Simulation summary

Zn3Fe4S9 (P1, #1) / r2SCAN meta-GGA / shear modulus 22 GPa / Young's modulus 54 GPa
Co2Sn13 (P-1) / r2SCAN meta-GGA / shear modulus 24 GPa / Young's modulus 62 GPa
CrAuAl2 (P-3m1, #164) / r2SCAN meta-GGA / volume 16.5 Å³/atom
V2MoO5 (P21/c, #14) / r2SCAN+U (remark: the magnetic order is undecided) / net moment 0.75 μB/atom